Calculated properties

Calculations on the Au-C pair (Au_Si–C_Si) in Si-I (charge -1, spin 1, about C3v symmetry, nucleus: Si with 4 Si at 2.36 Å, 7.69 Å from the atom with the most spin, mean of 6 alike) with DD-PBE0 on HSE06 geometries (remark: the isotropic part lacks core polarization) yield a ²⁹Si Fermi contact term of -3.83 MHz and an anisotropic part b of the silicon-29 hyperfine interaction (where A∥ = a + 2b) of -0.96 MHz.